DFT results

Task: estimate the RPBE result for Os2PrB2(1 1 1) surface [Fddd].
Answer: adsorption energy of intact N2 (RPBE) -1.05 eV

Q: What does RPBE give for Tc2ThB2(1 1 1) surface [Fddd]?
A: The adsorption energy of intact N2 (RPBE) is -0.98 eV.